DFT results

Within DFT (PBEsol), tetragonal hafnium vanadium oxide HfVO4 (P4/mmm) is found to have a near-Fermi-level density of states (DOS, window half-width ≈ 0.2 eV) of 0.386 states/eV per atom, a spin polarization P close to the Fermi level of 100 % and a highest spin magnetic moment among all atomic sites of 1.078 μ_B.

hexagonal La-Hg compound LaHg2 (P6/mmm) ((0001) plane strained biaxially by -3%) was studied in r2SCAN+SOC, where its near-Fermi-level density of states (DOS, window half-width ≈ 0.2 eV) equals 0.707 states/eV per atom and its avg. Fermi velocity vF equals 4.449 10⁵ m/s.

Within DFT (PBEsol), cubic hafnium cobalt silicide HfCoSi (F-43m) is found to have a near-Fermi-level density of states (DOS, window half-width ≈ 0.2 eV) of 1.715 states/eV per atom, an avg. Fermi velocity vF of 1.653 10⁵ m/s, a spin polarization P close to the Fermi level of -8.63 % and a highest spin magnetic moment among all atomic sites of 0.163 μ_B.

Within LAK, tetragonal niobium telluride Nb5Te4 (I4/m) is found to have a near-Fermi-level density of states (DOS, window half-width ≈ 0.2 eV) of 0.555 states/eV per atom.

Within DFT-LDA, tetragonal P2O2S (I4/mmm) (remark: doubtful) is found to have a near-Fermi-level density of states (DOS, window half-width ≈ 0.2 eV) of 0.058 states/eV per atom.

Within DFT-LDA, hexagonal vanadium nitride VN (P63/mmc) (initial space group P63/mmc) is found to have a near-Fermi-level density of states (DOS, window half-width ≈ 0.2 eV) of 0.385 states/eV per atom.

orthorhombic W-Ag compound W2Ag (Fmmm) (under uniaxial strain of +1.5% in the [100] direction) was studied in PBE+SOC, where its near-Fermi-level density of states (DOS, window half-width ≈ 0.2 eV) equals 0.677 states/eV per atom and its avg. Fermi velocity vF equals 4.837 10⁵ m/s.

cubic perovskite BaMoO3 (at p = 15 GPa) was studied in r2SCAN meta-GGA, where its near-Fermi-level density of states (DOS, window half-width ≈ 0.2 eV) equals 0.342 states/eV per atom.

Within DFT-LDA, hexagonal molybdenum platinum selenide MoPtSe4 (P-6m2) is found to have a near-Fermi-level density of states (DOS, window half-width ≈ 0.2 eV) of 0.530 states/eV per atom.

Within DFT (PBEsol), CuZr (Cm) (+1.5% biaxial strain in the (010) plane) is found to have a near-Fermi-level density of states (DOS, window half-width ≈ 0.2 eV) of 0.997 states/eV per atom, an E_strained − E_unstrained of 4.192 meV per atom and an average in-plane stress (σxx + σyy)/2 (tensile > 0) of 2.517 GPa.

Within DFT-LDA, NbMoS4 (R3m) (+1.6% uniaxial strain along [1-100], other dimensions held) is found to have a near-Fermi-level density of states (DOS, window half-width ≈ 0.2 eV) of 0.416 states/eV per atom, an E_strained − E_unstrained of 3.059 meV per atom and an applied uniaxial stress (σ > 0 for tension) of 3.384 GPa.

Within WC, monoclinic platinum titanium silicide Pt4TiSi3 (Pm) is found to have a near-Fermi-level density of states (DOS, window half-width ≈ 0.2 eV) of 0.352 states/eV per atom.

Within MS2, Cu5NiSn2 (Amm2) (-3% biaxial strain in the (010) plane) is found to have a near-Fermi-level density of states (DOS, window half-width ≈ 0.2 eV) of 0.383 states/eV per atom.

orthorhombic ordered Zr0.5Hf0.5Si0.5Ge0.5 (Pmmm) (in the unit cell of ZrTiSiGe) was studied in r2SCAN meta-GGA, where its near-Fermi-level density of states (DOS, window half-width ≈ 0.2 eV) equals 0.360 states/eV per atom and its avg. Fermi velocity vF equals 4.671 10⁵ m/s.

Within AM05, HfWN2 (P-3m1) is found to have a near-Fermi-level density of states (DOS, window half-width ≈ 0.2 eV) of 0.224 states/eV per atom.

Within DFT-LDA, BaSrRu2O6 (Imm2) is found to have a near-Fermi-level density of states (DOS, window half-width ≈ 0.2 eV) of 0.758 states/eV per atom, a spin polarization P close to the Fermi level of 3.14 % and a highest spin magnetic moment among all atomic sites of 0.584 μ_B.